Simulation summary

isolated neutral Ti–Ag atom pair, classical trajectories on the repulsive branch of the lowest potential curve found, Ti impinging on stationary Ag, laboratory impact energy
functional: scalar-relativistic r2SCAN
remark: not checked against measurements
Sn(E = 144 eV): 247 eV Å²
Sn(E = 433 eV): 459 eV Å²
Sn(E = 1444 eV): 846 eV Å²
Sn(E = 4331 eV): 1310 eV Å²

substitutional F on one Al site 1.1 Å below the Al-terminated Al₃Ti(110) surface, F moves off-site on relaxation
functional: RPBE on rescaled rev-vdW-DF2 geometries
remark: the same calculation in rev-vdW-DF2 missed its lab check on pure metals
formation energy of substitutional F on the Al site relative to HF(g) − 1/2 H₂(g) and Al(s): 0.88 eV
segregation energy E_seg with respect to the same type of site at a depth of 4.0 Å (negative if this site is favoured): -1.06 eV